Calculated properties

Calculations on Cd0.1875Zn0.8125O/Cd0.25Zn0.75O on Cd0.1875Zn0.8125O(0001) with HSE06 + SOC (remark: this method failed a lab check: barrier for holes) yield a VBO (first layer − the second layer) of 0.0265 eV.